According to r2SCAN, tetragonal ordered TaGa₀.₅Al₀.₅ (001) (P4mm, tetragonal) has a surface energy of 1.06 J/m2.
According to r2SCAN, orthorhombic platinum germanide Pt₁₇Ge₉ (113) (Amm2, orthorhombic) has a surface energy of 1.24 J/m2.
At the r2SCAN level, orthorhombic NaAlGeO₄ (011) (Pna2₁, orthorhombic) shows a surface energy of 1.11 J/m2.
According to r2SCAN, monoclinic calcium aluminum tantalum oxide Ca₂AlTaO₆ (112) (P2₁/c, monoclinic) has a surface energy of 1.60 J/m2.
According to r2SCAN, tetragonal lanthanum copper phosphide LaCu₄P₃ (113) (P4/nmm, tetragonal) has a surface energy of 0.86 J/m2.
At the r2SCAN+U level, triclinic iron gallium vanadium oxide Fe₂GaV₃O₁₂ (011̄) (P1̄, triclinic) shows a surface energy of 0.49 J/m2.
At the r2SCAN+rVV10 level, orthorhombic lanthanum yttrium cadmium selenide LaYCdSe₄ (011) (Imma, orthorhombic) (remark: perhaps lowered by a distortion) shows a surface energy of 0.60 J/m2.
At the vdW-DF-cx level, the (001) surface of PaTe3 (P21/m) shows a surface energy of 0.21 J/m2.
According to r2SCAN, the (001) surface of Sr2La2Mg2TaSbO12 (P21) has a surface energy of 1.36 J/m2.
According to r2SCAN, the (331) surface of Mg2Pd6B (Fm-3m) has a surface energy of 1.67 J/m2.
At the r2SCAN level, triclinic ordered In₀.₉₅Al₀.₀₅Sb₀.₂As₀.₈ (1̄12) (P1, triclinic) shows a surface energy of 0.47 J/m2.
According to r2SCAN, the (311) surface of Mg6Hf9N16 (C2/m) has a surface energy of 1.38 J/m2.